Simulation summary

MACE-MPA-0 (machine-learned potential) predicts that Mg3Sb2P4 (space group P-43m) has a lowest q = 0 optical phonon frequency ν_opt (minus sign if imaginary) of 91.19 1/cm.

PET-OMat-S (machine-learned potential) predicts that purple plague (AuAl2) (space group Fm-3m) (-0.8% uniaxial strain along [001]) has a strain energy per atom of -0.023 meV atom⁻¹ and a uniaxial stress (+ tensile, − compressive) of 0.034 GPa.

PBEsol gives ScYO3 (space group R3c) (uniaxial strain ε = -2.25% along [0001]) a mean atomic volume of 12.5 Å³/atom.

MACE-MPA-0 (machine-learned potential) gives ordered Ge0.5Si2.5N4 (space group Pm) (ε_biax = +1.6% in the (010) plane) a strain energy per atom of 8.481 meV atom⁻¹ and an average in-plane stress (tensile positive) of 7.642 GPa.

MACE-MPA-0 (machine-learned potential) predicts that L12 YTl3 has a K0 of 48 GPa.

PBE predicts that a sheet of WSnS2Se2 has an E_vac − EF of 5.33 eV.

LDA (VWN) gives orthorhombic platinum monosilicide (space group Pnma) (ε_biax = -4.5% in the (001) plane) a DOS near EF (about ±0.2 eV) of 0.276 states/eV per atom.

PET-MAD-S 1.6+D3(BJ) (machine-learned potential) gives InB2AlP4 (space group Amm2) (+1% uniaxial strain along [001]) (remark: without LO-TO splitting) a highest Γ-point phonon frequency of 679 1/cm.

revPBE gives zinc-blende tantalum(IV) carbide a DOS near EF (about ±0.2 eV) of 0.362 states/eV per atom, an avg. Fermi velocity vF of 6.886 10⁵ m/s, a VRH shear modulus G of 78.60 GPa, a modulus of elasticity (Hill average) of 210.8 GPa and an E − E_rocksalt of 503.2 meV atom⁻¹. When TaC (B1, Fm-3m) is measured, the shear modulus is 220 GPa (300 K). When TaC (Fm-3m) is measured, the Young's modulus is 560 GPa.

PBEsol+D3(BJ) gives Li2P3 (space group C2/m) (6 GPa) a calculated Eg^dir of 0.692 eV.

PBE predicts that Hf4FeSb2 (space group I4/mcm) has a net magnetic moment μ of 0.08 μ_B/atom.

PET-OMAD-S (machine-learned potential) gives AlPN2 (space group Amm2) (remark: doubtful: it includes the strain energy of another functional's geometry) a ΔHf of -0.17 eV/atom.